When a Ga atom (with a share of the trapped electrons; neighbours O at 1.87, 1.94, 1.97 and 2.32 Å; nearest metal In at 2.78 Å; 1.45 Å from the defect) at an O vacancy (charge 0; the missing O was bonded to 2 In and 1 Ga; nearest metals Ga at 1.4 Å, In at 1.8 Å, In at 2.3 Å, Zn at 2.7 Å and Zn at 3.4 Å) in a-InGaZnO (In:Ga:Zn = 4:2:3) is calculated with LAK on r2SCAN geometries (remark: such values missed their lab check; a learned potential made the glass; the sign means little, as η is near 1), the quadrupole coupling C_Q of ⁷¹Ga is -12.2 MHz and the field-gradient asymmetry η is 0.90.
When SiH3Cl* → SiH3* + Cl* on Ru/Si-terminated RuSi(110) with the CsCl structure is calculated with harmonic transition-state theory on r2SCAN+rVV10//rev-vdW-DF2 (remark: the same calculation in rev-vdW-DF2 missed its lab check on barriers; the saddle has no imaginary mode on a rigid slab; it probably has a faster way to split), the log10 of the forward rate constant in s⁻¹ (200 °C) is 3.9, the log10 of the forward rate constant in s⁻¹ (300 °C) is 5.5, the log10 of the forward rate constant in s⁻¹ (400 °C) is 6.6, the log10 of the backward rate constant in s⁻¹ (300 °C, per site at unit coverages) is 8.9 and the log10 of the reaction probability per collision from the gas (300 °C) is 0.0.